DFT results

Within HSE06+D3, LuHAt₂ (P6₃/mmc) is found to have a lattice parameter a of 3.989 Å, a lattice parameter c of 16.17 Å, a density of 8.883 g/cm^3, an average distance from each atom to its closest neighbor of 2.731 Å, a shortest H–neighbor distance in the first coordination shell of 2.303 Å and a maximum distance from H to its first-shell neighbors of 2.303 Å. YAu2In (I4/mmm) was studied in DFT (r2SCAN), where its lattice parameter a equals 4.923 Å, its lattice parameter c equals 6.928 Å, its density equals 11.82 g/cm^3, its average distance from each atom to its closest neighbor equals 3.010 Å and its average distance from Au to its 8 nearest neighbors equals 3.010 Å. Within DFT (r2SCAN), Y₂CS (R3m) ((112̄0) biaxial strain, ε = -2.25%) is found to have a lattice parameter a of 3.632 Å, a lattice parameter c of 19.16 Å, a density of 4.962 g/cm^3, an average distance from each atom to its closest neighbor of 2.545 Å, a shortest S–neighbor distance in the first coordination shell of 2.795 Å and a maximum distance from S to its first-shell neighbors of 2.841 Å. Within DFT (r2SCAN), PbSn₅Se₆ (C2/m) is found to have a lattice parameter a of 7.402 Å, a lattice parameter b of 12.81 Å, a lattice parameter c of 7.401 Å, a density of 6.397 g/cm^3, an average distance from each atom to its closest neighbor of 2.991 Å and a β (conventional cell) of 109.5 degrees.